Computed values

DFT (r2SCAN) predicts that AgSnAs in C2 (on the lattice of AuSnAs) has an electronic density of states near the Fermi level (within about 0.2 eV) of 0.121 states/eV per atom. SCAN predicts that Pt₂Au₃ in R-3m (under an applied pressure of 8 GPa) has an electronic density of states near the Fermi level (within about 0.2 eV) of 0.425 states/eV per atom. DFT-PBEsol gives W₃Au in Pm-3n (remark: doubtful) an electronic density of states near the Fermi level (within about 0.2 eV) of 0.627 states/eV per atom. DFT (r2SCAN) predicts that TiW₂Mn in P4/nmm ((001) in-plane biaxial strain of +1.2%) has an electronic density of states near the Fermi level (within about 0.2 eV) of 0.527 states/eV per atom, a strain energy of 5.727 meV per atom and a mean biaxial stress (tension positive) of 5.419 GPa. DFT (LDA) predicts that Nb₂NiAl₃ in R-3m has an electronic density of states near the Fermi level (within about 0.2 eV) of 0.617 states/eV per atom, an isotropic shear modulus μ (Hill approximation) of 117.0 GPa, a modulus of elasticity (Hill average) of 288.1 GPa, an elastic modulus C11 of 334.2 GPa, an elastic modulus C12 of 79.49 GPa and an elastic modulus C13 of 112.8 GPa. r2SCAN+SOC gives Ta₂Nb₃ in I4/mmm an electronic density of states near the Fermi level (within about 0.2 eV) of 1.429 states/eV per atom. hybrid DFT (HSE06) gives Nb₆AlSb in Pm-3 (using the Nb₆AlGa cell parameters) an electronic density of states near the Fermi level (within about 0.2 eV) of 1.017 states/eV per atom. hybrid DFT (HSE06) gives ScCuAlSn in Pmmm an electronic density of states near the Fermi level (within about 0.2 eV) of 0.249 states/eV per atom, a mean carrier speed at the Fermi energy of 9.103 10⁵ m/s, an isotropic shear modulus μ (Hill approximation) of 56.54 GPa, a modulus of elasticity (Hill average) of 139.5 GPa, a Poisson's ratio νH in the Hill approximation of 0.234 and a longitudinal acoustic velocity (polycrystalline average) of 5.269 km/s. r2SCAN+D3(BJ) predicts that NiS₂ in P6₃mc has an electronic density of states near the Fermi level (within about 0.2 eV) of 0.307 states/eV per atom, an isotropic shear modulus μ (Hill approximation) of 28.60 GPa, a modulus of elasticity (Hill average) of 73.13 GPa, an elastic modulus C11 of 193.0 GPa, an elastic modulus C12 of 71.49 GPa and an elastic modulus C13 of 24.38 GPa. rev-vdW-DF2 predicts that Ca5PdAg4 in P4/mmm has an electronic density of states near the Fermi level (within about 0.2 eV) of 0.602 states/eV per atom. LAK predicts that BaMoBiO₆ in P312 has an electronic density of states near the Fermi level (within about 0.2 eV) of 0.296 states/eV per atom. v2-sregTM predicts that V₂S₃ in R-3c has an electronic density of states near the Fermi level (within about 0.2 eV) of 0.540 states/eV per atom. AM05 predicts that MnNi₃ in P6₃/mmc has an electronic density of states near the Fermi level (within about 0.2 eV) of 1.400 states/eV per atom, a spin polarisation near the Fermi level of 7.55 % and a largest single-site spin moment (m_max) of 2.889 μB. When MnNi3 (Cu3Au type, ordered, Pm-3m) is measured, the ordered moment is 3.18 μB (for Mn, 298 K, neutron diffraction). DFT (r2SCAN) predicts that Cu₅AuSn₂ in Amm2 ((001) in-plane biaxial strain of -2.25%) has an electronic density of states near the Fermi level (within about 0.2 eV) of 0.243 states/eV per atom, a strain energy of 6.968 meV per atom and a mean biaxial stress (tension positive) of -3.282 GPa. AM05 predicts that Sc2Pt6B in Fm-3m has an electronic density of states near the Fermi level (within about 0.2 eV) of 0.706 states/eV per atom. DFT-PBEsol gives Rb₂AgF₅ in P4/mmm (uniaxial [100] strain of -1.5%, laterally clamped) an electronic density of states near the Fermi level (within about 0.2 eV) of 0.643 states/eV per atom, a strain energy of 0.369 meV per atom and a σ_uniaxial (tensile > 0) of -0.500 GPa.